Calculated properties

TiCo₂Al₂ intermetallic in No. 160, (112̄0) facet, 8.2-Å-thick slab by mBEEF (remark: doubtful: it includes the strain energy of another functional's geometry) => surface energy γ 1.48 J/m²
Pb₇Se₄Te₃ in No. 71 by DFT-HSE06 => calculated width of the largest electronic gap close to E_F 0.869 eV, calculated gap between the highest occupied and lowest unoccupied levels 0.869 eV
YAgS₂ (yttrium silver sulfide) in No. 156, (112̄0) facet, 8.0-Å-thick slab by DFT-r2SCAN => VBM depth below vacuum 5.42 eV
MnRuBi3P in Pm by vdW-DF-cx (remark: not the ground state; doubtful: it includes the strain energy of another functional's geometry) => enthalpy of formation 0.18 eV atom⁻¹
BaCd intermetallic in No. 221, (110) facet, 14.7-Å-thick slab by TASK => electronic density of states near the Fermi level (within about 0.2 eV) 0.777 states/eV per atom
Sr5Se4Te in I4/m, (100) surface, 5.0 Å film by GW (G0W0 from r2SCAN) => calculated smallest direct gap 4.579 eV
FeRhPdZn intermetallic in No. 216, aluminum substituting for iron, on 1 of 8 sublattice sites by DFT-PBEsol => electronic density of states near the Fermi level (within about 0.4 eV) 0.679 states/eV per atom, spin polarisation near the Fermi level -67.02 %, cell spin magnetic moment 27.33 μB, maximum site-projected spin moment 3.198 μB
Ir₈Pt intermetallic in No. 139 by DFT-PBEsol (remark: without LO-TO splitting) => highest optical phonon frequency at Γ 198 1/cm
ZrTiSi₄ (zirconium titanium silicide) in No. 2, (010) facet, 5.0-Å-thick slab by HSEsol => electronic density of states near the Fermi level (within about 0.2 eV) 0.227 states/eV per atom
In₂Ga₂P₃As in No. 8, silicon substituting for indium (next to 1 As and 3 P), x_Si = 12.5% by DFT-r2SCAN => lattice constant a 14.95 Å, length of lattice vector b 4.018 Å, cell length c 7.009 Å, avg. dopant–NN distance (4 neighbors) 2.323 Å, ΔV_atom/V_atom -1.589 %
RhF3 in Fd-3m, O substituting for F, 1 in 24 by DFT-PBEsol => substitutional energy 1.04 eV
Cs₂Sb₂Al₂O₇ in No. 164 by TASK => calculated E_gap 5.07 eV
TaTiAl₂ intermetallic in No. 123 by DFT-HSE06 => electronic density of states near the Fermi level (within about 0.4 eV) 0.460 states/eV per atom
Ba2Mg2Ga in C2/c, (010) surface, 11.1 Å film by HISS => electronic density of states near the Fermi level (within about 0.2 eV) 0.618 states/eV per atom
CaP₃ (calcium phosphide), thin film exposing the (110) face, slab thickness of about 11 Å by DFT-PBEsol => WF 3.96 eV
MgTi₂C (magnesium titanium carbide) in No. 160, (112̄0) facet, 9.2-Å-thick slab by DFT-HSE06 => calculated E_gap 0.00 eV
AgCu₃ intermetallic in No. 74, (001) facet, 22.1-Å-thick slab by DFT-r2SCAN => WF 4.32 eV
Cu2BiO3 in P21/c by SevenNet-0 (machine-learned potential) => enthalpy of formation -0.81 eV atom⁻¹
Ta₄NbFe intermetallic in No. 12 by DFT-r2SCAN => mean interatomic distance between tantalum and its 8 nearest neighbouring atoms 2.816 Å, mean interatomic distance between niobium and its 8 nearest neighbouring atoms 2.784 Å
LiZrRhPb intermetallic in No. 216, neutral zirconium monovacancy, 32-site supercell by TM (remark: doubtful: the cell isn't fully relaxed) => calculated width of the largest electronic gap close to E_F 0.796 eV, calculated gap between the highest occupied and lowest unoccupied levels 0.000 eV
CoCu₄Al₅ intermetallic in No. 12, (010) facet, 4.0-Å-thick slab by DFT-r2SCAN => surface energy γ 1.50 J/m²
CaYPd4Ga2 in P-6m2, neutral Y-on-Ga antisite, 32-atom cell, from the pure elements by DFT-HSE06 (remark: doubtful: it includes the strain energy of another functional's geometry) => E_f 0.68 eV
CaZnGe₂N₄ in No. 82 by DFT-PBEsol => total (electronic + ionic) dielectric constant 12.0
W₂N₃ (tungsten nitride) in No. 8, tin substituting for tungsten (site 1 of 3), on 1 of 12 sublattice sites by DFT-HSE06 (remark: doubtful: the average over energy may be far from the value at the Fermi level itself, and can even change the other way) => electronic density of states near the Fermi level (within about 0.4 eV) 0.123 states/eV per atom